{"formula": "interstitial H in amorphous InGaZnO4 (cooled at 270 K/ps)", "case": "mean over samples, Fermi level at the conduction band minimum, against ½H2", "xc": "HSE06", "remark": "a learned potential made the glass; the activation energy is too high, to judge by measurements", "formation energy of the most stable site plus percolation barrier for migration, charge +1 [eV]": 0.26}
{"formula": "oxygen vacancy (V_O) in amorphous indium gallium oxide with In:Ga = 1:2", "case": "180-atom supercell, sample 5, E_F at the CBM, referenced to ½O2", "xc": "HSE06", "remark": "a learned potential made the glass; not checked against measurements", "formation energy of the most stable site plus percolation barrier for migration, charge +2 [eV]": 3.57}
{"formula": "oxygen vacancy in amorphous In–Ga–Zn–O (In:Ga:Zn = 3:1:2)", "case": "168-atom supercell, sample 1, E_F at the CBM, referenced to ½O2", "xc": "HSE06", "remark": "a learned potential made the glass; not checked against measurements; corrected for the glass's own relaxation", "formation energy of the most stable site plus percolation barrier for migration, charge +2 [eV]": 2.46}
{"formula": "oxygen vacancy in amorphous In–Ga–Zn–O (In:Ga:Zn = 2:1:3)", "case": "162-atom supercell, sample 3, E_F at the CBM, referenced to ½O2", "xc": "HSE06", "remark": "a learned potential made the glass; not checked against measurements; a lower path may be missing", "formation energy of the most stable site plus percolation barrier for migration, charge +2 [eV]": 2.83}
{"formula": "an O vacancy in amorphous In-Ga-Zn oxide (In:Ga:Zn = 1:2:1)", "case": "171-atom sample no. 3, Fermi level at the conduction band minimum, against ½O2", "xc": "r²SCAN", "remark": "a learned potential made the glass; not checked against measurements; corrected for the glass's own relaxation", "formation energy of the most stable site plus percolation barrier for migration, charge +2 [eV]": 3.76}
{"formula": "oxygen vacancy in amorphous In–Ga–Zn–O (In:Ga:Zn = 3:1:1)", "case": "168-atom supercell, sample 4, E_F at the CBM, referenced to ½O2", "xc": "r²SCAN", "remark": "a learned potential made the glass; not checked against measurements; the highest saddle's energy is only estimated", "formation energy of the most stable site plus percolation barrier for migration, charge +2 [eV]": 2.86}
{"formula": "interstitial hydrogen in amorphous indium gallium oxide (In:Ga = 1:1)", "case": "180-atom supercell, sample 3, E_F at the CBM, referenced to ½H2", "xc": "HSE06", "remark": "a learned potential made the glass; the activation energy is too high, to judge by measurements", "formation energy of the most stable site plus percolation barrier for migration, charge +1 [eV]": 0.40}
{"formula": "an O vacancy in amorphous In-Ga-Zn oxide (In:Ga:Zn = 1:1:4)", "case": "156-atom sample no. 6, Fermi level at the conduction band minimum, against ½O2", "xc": "DD-PBE0", "remark": "a learned potential made the glass; not checked against measurements; corrected for the glass's own relaxation", "formation energy of the most stable site plus percolation barrier for migration, charge +2 [eV]": 4.70}